Computed values

Within HSE, Li substituting for Zr in reidite (ZrSiO4) [I41/a] (1 in 8) (remark: doubtful: it includes the strain energy of another functional's geometry) is found to have an energy of substitution of 13.66 eV.

Within r²SCAN, Al substituting for Cu in L12 AuCu3 [Pm-3m] (1 in 24) is found to have an energy of substitution of -0.77 eV.

Within PET-OMAD-S (machine-learned potential), ZrPtCuAl [F-43m] is found to have a stiffness matrix element C11 of 173.2 GPa, a stiffness matrix element C12 of 144.2 GPa and a stiffness matrix element C44 of -0.78 GPa.

Rh2NpGe2 [I4/mmm, No. 139] was studied in LDA, where its density of electronic states g(E) within roughly 0.2 eV on either side of the Fermi level equals 2.181 states/eV per atom, its spin polarization P close to the Fermi level equals 78.28 % and its largest single-site spin moment (m_max) equals 3.599 μ_B.

Within GGA-PBEsol, a zirconium atom occupying a titanium lattice site (ZrTi) (site 1 of 2) in AlTi2C [R3m, No. 160] (substituted fraction x = 1/14) is found to have a density of electronic states g(E) within roughly 0.4 eV on either side of the Fermi level of 0.450 states/eV per atom.

Within HSE, Sn substituting for Al in UAl3 [Pm-3m] (1 in 24) (remark: not the ground state; doubtful) is found to have an energy of substitution of -0.10 eV.

Within r2SCAN+rVV10, Mo4Ta5Hf [P4/mmm, No. 123] is found to have a heat of formation of -0.13 eV per atom.

Within r²SCAN, Zr4HfN5 [I4/mmm, No. 139] is found to have a unit-cell parameter a of 3.229 angstrom and a unit-cell parameter c of 22.92 angstrom.

Within HSE06+D3, a two-dimensional crystal of Al2Mg2S3Te2 [P-3m1, No. 164] (2L) is found to have a cleavage energy E_cl of 0.20 J/m^2.

Within GGA-PBEsol, SnCdTlKTe4 [I222, No. 23] is found to have a calculated E_g (direct) of 1.013 eV.

A two-dimensional crystal of Zr2HfSe3Te3 was studied in r²SCAN, where its unit-cell parameter a equals 3.891 angstrom, its b equals 20.31 angstrom and its vertical distance between the top and bottom atoms equals 3.709 angstrom.

MnAsS4 [C2/m] was studied in HSE, where its magnetization M equals 0.38 μB per atom.

A neutral Sb vacancy (site 3 of 3) in a sheet of BiSb3SeTe5 (20-atom cell) was studied in GGA-PBEsol (remark: doubtful), where its workfunction equals 4.37 eV.

the CsGeBiBr6 (11-20) surface [P312, No. 149] (10.9-Å-thick slab) was studied in HSE (remark: doubtful: it includes the strain energy of another functional's geometry), where its surface energy equals 0.10 J/m^2.

Ag substituting for Hg in HgSe [P42/mnm] (1 in 16) was studied in HSE (remark: doubtful: it includes the strain energy of another functional's geometry), where its energy of substitution equals 1.03 eV.

The (10-10) surface of Ti3W3Al2 [R32] (10.2 Å film) was studied in r2SCAN+SOC, where its density of electronic states g(E) within roughly 0.2 eV on either side of the Fermi level equals 0.921 states/eV per atom.

Within r²SCAN, the (001) surface of avogadrite (KBF4) [Pnma] (10.5 Å film) is found to have an electron affinity of 0.59 eV.

Within WC, CdK2Cs2P2 [R-3m, No. 166] is found to have a heat of formation of -0.44 eV per atom.

Within HSE, Mg5Se2S2Te [Cm, No. 8] is found to have a mean separation ⟨d⟩ between selenium and its 6 closest neighbors of 2.745 angstrom and a mean separation ⟨d⟩ between sulfur and its 6 closest neighbors of 2.668 angstrom.

A two-dimensional crystal of MoWS3Se [Pmc21, No. 26] (1-layer) was studied in r2SCAN+D3(BJ)-ATM, where its heat of formation equals -0.88 eV per atom.

the Ga2MnMo3C2 (11-20) surface [P3m1, No. 156] (7.5-Å-thick slab) was studied in SOGGA, where its density of electronic states g(E) within roughly 0.2 eV on either side of the Fermi level equals 0.834 states/eV per atom, its spin polarization P close to the Fermi level equals 3.91 % and its largest single-site spin moment (m_max) equals 2.218 μ_B.

Within GGA-PBEsol, the Bi2SbTe (11-20) surface [R-3m, No. 166] (11.5-Å-thick slab) is found to have an average distance from each atom to its closest neighbor of 3.022 angstrom, a distance between the top and bottom atomic planes of the slab of 9.279 angstrom and a min. internuclear distance of 2.939 angstrom.

V2GeO6 [C2/m, No. 12] was studied in HSE, where its largest single-site spin moment (m_max) equals 0.863 μ_B.

Within GGA-PBEsol, YLaO3 [R-3, No. 148] is found to have a B_0 of 125 GPa.